Relaxed structures from a DFT study of the reaction CH3CH2OH* → CH2CH2OH* + H* on Rh(111) precovered with 3.0 CH2CHCH2 per nm²

They can include metastable forms and reference structures, such as a clean host or a free molecule. Learned potentials proposed many of the starting structures, and made any amorphous part.

A slab (C9H15Rh64), relaxed in rev-vdW-DF2 with the first 32 atoms held:
88
Lattice="10.7803 0 0 -5.3901 9.336 0 0 0 25" pbc="T T F"
Rh 0 1.556 6
Rh 2.695 1.556 6
Rh 5.39 1.556 6
Rh 8.085 1.556 6
Rh -1.347 3.89 6
Rh 1.347 3.89 6
Rh 4.043 3.89 6
Rh 6.738 3.89 6
Rh -2.695 6.224 6
Rh 0 6.224 6
Rh 2.695 6.224 6
Rh 5.39 6.224 6
Rh -4.043 8.558 6
Rh -1.348 8.558 6
Rh 1.348 8.558 6
Rh 4.043 8.558 6
Rh 1.347 0.778 8.2
Rh 4.043 0.778 8.2
Rh 6.738 0.778 8.2
Rh 9.433 0.778 8.2
Rh 0 3.112 8.2
Rh 2.695 3.112 8.2
Rh 5.39 3.112 8.2
Rh 8.085 3.112 8.2
Rh -1.347 5.446 8.2
Rh 1.347 5.446 8.2
Rh 4.043 5.446 8.2
Rh 6.738 5.446 8.2
Rh -2.695 7.78 8.2
Rh 0 7.78 8.2
Rh 2.695 7.78 8.2
Rh 5.39 7.78 8.2
Rh 8.082 4.666 10.346
Rh -0.01 0.019 10.365
Rh 2.699 0.023 10.392
Rh 8.07 0.007 10.4
Rh 1.34 2.329 10.398
Rh 4.037 2.334 10.385
Rh 6.743 2.323 10.377
Rh 9.431 2.327 10.385
Rh 0.01 4.676 10.38
Rh 2.691 4.659 10.362
Rh 5.377 4.657 10.373
Rh -4.046 7.016 10.356
Rh -1.343 7.006 10.373
Rh 1.335 7.005 10.386
Rh 4.029 7.016 10.357
Rh 0.001 9.334 10.361
Rh 5.402 1.55 12.5
Rh -1.373 3.925 12.493
Rh 1.324 3.9 12.503
Rh 6.727 3.915 12.508
Rh -2.734 6.225 12.51
Rh 2.719 6.219 12.51
Rh 5.384 6.232 12.517
Rh 4.042 8.531 12.51
Rh -4.063 8.553 12.521
Rh -1.383 8.555 12.507
Rh -0.027 1.562 12.631
Rh 4.05 3.897 12.622
Rh 1.331 8.535 12.624
Rh 2.712 1.555 12.729
Rh 8.065 1.577 12.726
Rh -0.02 6.211 12.72
C 8.919 1.194 14.74
C -0.471 1.634 14.696
C 2.828 2.589 14.738
C 3.886 3.593 14.699
C -0.043 7.196 14.709
C 1.082 8.126 14.688
C 3.061 1.188 14.81
C 7.809 2.08 14.797
C 0.093 5.784 14.814
H -1.041 7.621 14.892
H 8.751 0.139 14.979
H 4.085 0.85 15.01
H -0.323 2.672 15.028
H 1.818 2.949 14.961
H 7.995 3.143 14.991
H 2.027 7.686 15.041
H 4.869 3.247 15.05
H 3.615 4.567 15.126
H 1.072 5.373 15.086
H 2.287 0.53 15.212
H 0.231 0.936 15.169
H 6.853 1.719 15.183
H -0.764 5.197 15.156
H 0.87 9.093 15.162
